Simulation summary

Calculations on La2Ga2Si in C2/m with r²SCAN yield an unscreened intraband plasma energy of 2.76 eV, a smallest principal value of unscreened ħω_p of 2.56 eV, a position of the lowest plasmon resonance of 13.18 eV, a percentage of solar radiation absorbed by an opaque slab of 48 %, a daylight transmission at 10 nm thickness of 28 % and a bandwidth of hyperbolic dispersion of 0.00 eV.
Calculations on Au1 Bi2 Te1 in R-3m with r²SCAN+rVV10 yield an unscreened intraband plasma energy of 8.60 eV, a smallest principal value of unscreened ħω_p of 8.07 eV, a position of the lowest plasmon resonance of 11.21 eV, a plasmonic quality factor −ε<sub>1</sub>/ε<sub>2</sub> at 633 nm of 1.9, a percentage of solar radiation absorbed by an opaque slab of 15 % and a daylight transmission at 10 nm thickness of 22 %.